Task: estimate the PBEsol result for Sb4Te4Se3S (space group P1).
Answer: d_max from Se to its first coordination shell 2.909 Å

Task: estimate the HSE06 result for RbAu2PSe4 (space group I222) (+2.25% (001) biaxial strain, out-of-plane dimension fixed) (remark: doubtful: two programs disagree under PBEsol).
Answer: d_max from Se to its first coordination shell 2.448 Å

Task: estimate the rev-vdW-DF2 result for Se (space group C222_1) (-2% uniaxial deformation along [010]).
Answer: d_max from Se to its first coordination shell 2.517 Å and average transverse strain 1.070 %

Task: estimate the r2SCAN result for GeSe2 (space group Fdd2) ((100) biaxial strain, ε = -1.2%).
Answer: d_max from Se to its first coordination shell 2.377 Å and ε_⊥ (normal to the (100) plane) 0.769 %